Computed values

Calculations on the dissociation of adsorbed Ir(CH2CHCH2)3 into adsorbed Ir(CH2CHCH2)2(CH2CCH2) and H on CH2CHCH2-precovered Ir(111) (3.1 CH2CHCH2 per nm²) (supercell area of 1.61 nm²) with rev-vdW-DF2 (remark: this method missed its lab check on clean surfaces' barriers; any barrier to entering the layer is left out) yield an energy of the transition state relative to the gas-phase reactant of -0.22 eV. Calculations on an O atom (bonded to 4 In; 3.40 Å from the defect) at an O vacancy holding two H (charge 0; as two H on metals; the missing O was bonded to 1 In, 1 Ga and 1 Zn; nearest metals Ga at 1.7 Å, Zn at 2.1 Å, In at 2.2 Å, Zn at 3.4 Å and Ga at 3.5 Å) in a-In–Ga–Zn–O with cation ratio In:Ga:Zn = 2:1:2 with r2SCAN (remark: such values missed their lab check; a learned potential made the glass) yield a quadrupole coupling C_Q of ¹⁷O of -2.53 MHz and a field-gradient asymmetry η of 0.89. With LAK on r2SCAN geometries, we obtain for a Zn atom (bonded to 4 O; 2.37 Å from the defect) at interstitial H (charge -1; as a hydroxyl; nearest metals Zn at 2.4 Å, In at 2.6 Å, In at 2.7 Å, Zn at 2.8 Å and In at 2.9 Å) in amorphous In-Zn oxide (In:Zn = 2:1) (remark: such values missed their lab check; a learned potential made the glass; it may ionize in a larger cell; metals trap two of the electrons, and in HSE06 such forms are almost never as stable as charge +1; includes a lasting rearrangement of the glass) a quadrupole coupling C_Q of ⁶⁷Zn of 18.7 MHz. Calculations on vanadium (V, which isn't a vacancy) on Si's site next to a vacancy of Si in 4H-SiC (P63mc) (in its lowest form at each charge) with r2SCAN (remark: the spin is unsure; not checked against measurements) yield a transition level above valence band (-1/-2) of 2.03 eV, a pressure coefficient of the transition level's height above the valence band (-1/-2) of 0 meV/GPa and a pressure coefficient of the transition level's depth below the conduction band (-1/-2) of 2 meV/GPa. With r2SCAN with HSE06 band edges + a polaron self-interaction correction, we obtain for a Sr(Sc) center in cubic Sc2O3 (Ia-3, cubic) (substitutional 8a site bonded to 6 O, mean bond length at the site 2.12 Å, chemical-potential limit that minimises the formation energy, μ_Sr − μ_Sr(elemental) = -5.11 eV, μ_Sc − μ_Sc(elemental) = -8.01 eV) (remark: a lower state may be missing; not checked against measurements) a formation energy with Fermi level at valence band top (charge 0) of 2.62 eV. With HSE06 on r2SCAN geometries, we obtain for bulk GaN (P63mc) in which arsenic occupies 2.78% of the nitrogen positions (impurity density 1.2×10²¹ cm⁻³) (periodically repeated neutral dopants, lattice constants fixed at the undoped r2SCAN values, no SOC) (remark: not checked against measurements; the valence band edge is ill-defined) a calculated mean energy of the impurity band in the gap (above the valence band edge) of 0.38 eV, a calculated bottom of the impurity band in the gap (above the valence band edge) of 0.15 eV, a calculated top of the impurity band in the gap (above the valence band edge) of 0.63 eV, a filling of the impurity band in the gap of 100 %, a share on As of the impurity band in the gap of 25 % and a share on As's neighbors of the impurity band in the gap of 17 %. With rev-vdW-DF2, we obtain for an ordered monolayer of the thiol C11H25NS (R-SH → RS* + ½ H2, R = 11-aminoundecyl) on bare Ag(111) (5.56 molecules per nm², 2 per cell) (remark: not checked against measurements; without the metal adatoms that real thiolates bind) a reaction energy per molecule (from the uncoated surface and the gas, negative if favourable) of -1.64 eV and a reaction energy per area (from the uncoated surface and the gas, negative if favourable) of -9.1 eV/nm². Calculations on an adlayer of ZrCp on Al-terminated D023-ZrAl3(110) (supercell area of 1.47 nm²) with rev-vdW-DF2 yield a work function (2.7 per nm²) of 4.02 eV, a mean Bader charge per adsorbate (2.7 per nm²) of 0.60 e, a work function (3.4 per nm²) of 3.93 eV, a mean Bader charge per adsorbate (3.4 per nm²) of 0.53 e, a work function (4.1 per nm²) of 2.99 eV and a mean Bader charge per adsorbate (4.1 per nm²) of 0.37 e. Calculations on a Ga atom (bonded to 4 O; 2.64 Å from the defect) at interstitial H (charge +1; as a hydroxyl; nearest metals Ga at 2.4 Å, Ga at 2.4 Å, Ga at 2.6 Å, Ga at 2.9 Å and Ga at 2.9 Å) in amorphous Ga-Zn mixed oxide with a molar Ga-to-Zn ratio of 2:1 with LAK on r2SCAN geometries (remark: such values missed their lab check; a learned potential made the glass; includes a lasting rearrangement of the glass) yield a quadrupole coupling C_Q of ⁷¹Ga of 13.2 MHz. With HSE06-D3(BJ)//r2SCAN+rVV10, we obtain for the reaction O-H* + PCl3 → O-PCl2* + HCl (first ligand exchange) on hydroxylated monoclinic HfO2(-111), with 2.3 terminal OH and 2.3 bridging OH per nm² (1.31 nm² cell) a calculated gap of the thin slab with its surface states (before the step) of 5.93 eV, a highest occupied level of the slab (before the step, relative to vacuum) of -7.75 eV, a lowest unoccupied level of the slab (before the step, relative to vacuum) of -1.82 eV, a calculated gap of the thin slab with its surface states (after the step, with any gaseous product gone) of 5.45 eV, a highest occupied level of the slab (after the step, with any gaseous product gone, relative to vacuum) of -7.57 eV and a lowest unoccupied level of the slab (after the step, with any gaseous product gone, relative to vacuum) of -2.12 eV. Calculations on the transfer of one hydrogen atom from AlH(CH3)2* to the surface, leaving Al(CH3)2*, on RhAl(110) (Al/Rh-terminated, 7.9 preadsorbed CH3/nm²) (supercell area of 1.01 nm²) with r2SCAN+rVV10//rev-vdW-DF2 (remark: the same calculation in rev-vdW-DF2 missed its lab check on clean surfaces' barriers; the surface itself rearranges; the layer rearranges into a higher form than its reference, and a lower one may exist) yield an activation barrier from the adsorbed reactant of 0.03 eV and a reverse activation barrier from the separately adsorbed products of 0.93 eV. With rev-vdW-DF2, we obtain for Ta(CH3)3Cl2* → Ta(CH3)3Cl* + Cl* on Ta-precovered, Al-terminated Al3Ta(110) (17.9 Ta/nm²) (supercell area of 1.4 nm²) (remark: this method missed its lab check on clean surfaces' barriers) an energy of the transition state relative to the gas-phase reactant of -5.29 eV.